## IrPTe (No. 198)
r²SCAN with spin–orbit coupling results
remark: The undoped crystal's own electrons and holes change the coefficient by 10 μV/K or more up to 10¹⁸ per cm³ at 900 K, and the second set's often at heavier doping and lower temperature too. Those values hang on the gap, and on giving electrons and holes the same relaxation time. r2SCAN usually makes a gap too narrow. HSE06 gives these bands a gap of 1.45 eV
intrinsic carrier concentration n_i at T = 600 K: 3.6e+15 cm^-3
intrinsic carrier concentration n_i at T = 900 K: 2.2e+17 cm^-3

## Sn3In4O12 (No. 1), at 600 K
r²SCAN results
phonon thermal conductivity along the a axis: 2.0 W/mK
κ_lat (b axis): 2.0 W/mK
κ_lat (c axis): 2.0 W/mK

## rhombohedral LaGaO3 (R-3c), Ga 2p core level, reference: gallium, in space group 64
r²SCAN results
core-level-to-VBM binding energy difference: 1115.01 eV
ΔBE: -1.39 eV
initial-state contribution to the core-level shift: -3.38 eV
final-state relaxation component of ΔBE: 1.99 eV

## Pd2MnZn2O8 (No. 12), at 600 K
r²SCAN results
grain-interior phonon thermal conductivity parallel to a at 100 nm grain size: 2.1 W/mK
b-axis lattice thermal conductivity of a single 100 nm grain: 4.9 W/mK
c-axis lattice thermal conductivity of a single 100 nm grain: 4.4 W/mK

## double perovskite IrMgSm2O6
r²SCAN results
remark: 4f levels left out
convex hull distance ΔE_hull: 0.0 meV/atom
theoretical density: 8.59 g/cm³
net non-4f magnetic moment: 0.00 μB per formula unit
E_form (SOC): -2.779 eV atom⁻¹

## rubidium uranate (No. 139), at 300 K
r²SCAN results
median phonon mean free path for heat conduction: 8.6 nm
median v_g (heat carriers): 2.4 km s⁻¹
median lifetime of heat-carrying phonons: 4.5 ps

## CNAS (NbAl3Ca3Si2O14)
r²SCAN results
average linear coefficient of thermal expansion (CTE) at 100 K: 4.1 10⁻⁶/K
average linear coefficient of thermal expansion (CTE) at 200 K: 6.6 10⁻⁶/K
average linear coefficient of thermal expansion (CTE) at room temperature: 8.0 10⁻⁶/K
average linear coefficient of thermal expansion (CTE) at 400 K: 8.8 10⁻⁶/K
average linear coefficient of thermal expansion (CTE) at 500 K: 9.2 10⁻⁶/K
average linear coefficient of thermal expansion (CTE) at 700 K: 9.7 10⁻⁶/K

## WTiCaO6 (No. 163), holes
r²SCAN with spin–orbit coupling results
Seebeck coefficient S at room temperature and doping concentration 1e+18 cm⁻³: 744 μV/K
Seebeck coefficient S at room temperature and doping concentration 1e+19 cm⁻³: 545 μV/K
Seebeck coefficient S at room temperature and doping concentration 1e+20 cm⁻³: 348 μV/K
Seebeck coefficient S at room temperature and doping concentration 1e+21 cm⁻³: 156 μV/K

## C15 Laves phase Pd2Ba
r²SCAN with spin–orbit coupling results
remark: The undoped crystal's own electrons and holes change the coefficient by 10 μV/K or more up to 10²⁰ per cm³ at 300 K, up to 10²⁰ at 600 K and up to 10²¹ at 900 K, and the second set's often at heavier doping and lower temperature too. Those values, of which some even have their sign reversed, hang on the overlap, and on giving electrons and holes the same relaxation time. HSE06 gives these bands no gap
intrinsic carrier concentration n_i at room temperature: 4e+20 cm^-3
intrinsic carrier concentration n_i at T = 600 K: 4.7e+20 cm^-3
intrinsic carrier concentration n_i at T = 900 K: 5.6e+20 cm^-3

## arsenic dioxide (No. 62)
r²SCAN+rVV10 results
distance between the nearest arsenic and oxygen atoms: 1.63 Å

## AlCu2BS4 (No. 82), B 1s photoelectron line, reference: ZrB2, in space group 191
r²SCAN results
core-level-to-VBM binding energy difference: 190.06 eV
ΔBE: 2.16 eV
initial-state contribution to the core-level shift: 1.77 eV
final-state relaxation component of ΔBE: 0.40 eV

## MgTi2O10P2 (No. 14), at 300 K
r²SCAN results
50% thermal conductivity accumulation frequency at 100 nm grain size: 97 1/cm
90% thermal conductivity accumulation frequency at 100 nm grain size: 297 1/cm

## AlGaMgO4 (No. 91), at 300 K
r²SCAN results
phonon thermal conductivity along the a axis: 27 W/mK
κ_lat (b axis): 27 W/mK
κ_lat (c axis): 29 W/mK

## double perovskite NbScBa2O6 (No. 225)
r²SCAN results
high-frequency dielectric constant ε_∞: 4.76
lattice contribution to the static dielectric constant: 43.0
RI: 2.18
birefringence magnitude: 0.000
below-gap reflectance: 0.138
electronic polarisability: 18.6 Å³ per formula unit

## ordered Sr0.8Ca0.2F2 (No. 87), at 600 K
r²SCAN results
lattice thermal conductivity κ_L: 2.6 W/mK
κ_L (isotopically pure): 2.6 W/mK
lattice thermal conductivity including grain-boundary scattering (100 nm grains): 2.2 W/mK
lattice thermal diffusivity (D_lat): 1.0 mm²/s
constant-volume heat capacity: 2.58 MJ/(m³ K)
heat-capacity-weighted relative anharmonic linewidth (% of phonon frequency): 6.5

## AgYO2 (No. 194), holes
r²SCAN with spin–orbit coupling results
maximum S²σ/τ at room temperature: 42 ×10¹⁰ W/(m K² s)
maximum S²σ/τ at 600 K: 62 ×10¹⁰ W/(m K² s)
maximum S²σ/τ at 900 K: 73 ×10¹⁰ W/(m K² s)

## chalcopyrite-type zinc silicon phosphide
r²SCAN results
average linear coefficient of thermal expansion (CTE) at 1000 K: 6.8 10⁻⁶/K
average linear coefficient of thermal expansion (CTE) at 1300 K: 6.8 10⁻⁶/K

## In2TeO6 (P321), electrons
HSE06 with spin–orbit coupling results
Seebeck coefficient S at room temperature and doping concentration 1e+18 cm⁻³: -317 μV/K
Seebeck coefficient S at room temperature and doping concentration 1e+19 cm⁻³: -138 μV/K
Seebeck coefficient S at room temperature and doping concentration 1e+20 cm⁻³: -36 μV/K

## HfCu2Ba2S5 (No. 12)
r²SCAN results
rms displacement of Hf along the a axis at 298 K: 0.096 Å
u_rms(Hf) along b at 298 K: 0.096 Å
298 K rms displacement ⟨u_c²⟩^(1/2) of hafnium atoms: 0.092 Å
rms displacement of S along the a axis at 298 K: 0.094 Å
u_rms(S) along b at 298 K: 0.091 Å
298 K rms displacement ⟨u_c²⟩^(1/2) of sulfur atoms: 0.093 Å

## chromium monogermanide (No. 198), at 300 K
r²SCAN results
cubic anharmonicity of the forces at classical thermal amplitudes as a percentage of the harmonic term: 20
percentage contribution of four-phonon processes to the scattering of heat-carrying phonons: 6
tunnelling contribution as a percentage of thermal conductivity: 4

## ZnCdMg2S4 (No. 121), conduction-band electrons
HSE06 with spin–orbit coupling results
Seebeck coefficient S at T = 600 K and doping concentration 1e+18 cm⁻³: -398 μV/K
Seebeck coefficient S at T = 600 K and doping concentration 1e+19 cm⁻³: -208 μV/K
Seebeck coefficient S at T = 600 K and doping concentration 1e+20 cm⁻³: -68 μV/K

## ZnSnSb2 (I-42d)
r²SCAN+rVV10 results
remark: without LO-TO splitting
top zone-centre optical mode: 205 1/cm

## ordered Cd0.5Zn0.5Te (No. 156)
r²SCAN+rVV10 results
Cd RMS displacement per axis at 0 K: 0.048 Å
Zn RMS displacement per axis at 0 K: 0.052 Å
Te RMS displacement per axis at 0 K: 0.041 Å

## Tb(HCO2)3 (R3m), holes
r²SCAN with spin–orbit coupling results
Seebeck coefficient S at T = 900 K and doping concentration 1e+18 cm⁻³: 861 μV/K
Seebeck coefficient S at T = 900 K and doping concentration 1e+19 cm⁻³: 663 μV/K
Seebeck coefficient S at T = 900 K and doping concentration 1e+20 cm⁻³: 464 μV/K
Seebeck coefficient S at T = 900 K and doping concentration 1e+21 cm⁻³: 264 μV/K